Simulation summary

[PBEsol] CN3Ta2V2 (space group C2/m, no. 12): mean distance d_avg of the 6 nearest atoms from the V site = 2.110 angstrom
[PBEsol] TaVO4 (space group P21/c): mean distance d_avg of the 6 nearest atoms from the V site = 1.997 angstrom
[PBEsol] RuVO4 (space group P21/c): mean distance d_avg of the 6 nearest atoms from the V site = 1.928 angstrom
[PBE] O10Ta3V (space group Pm, no. 6): mean distance d_avg of the 6 nearest atoms from the V site = 1.952 angstrom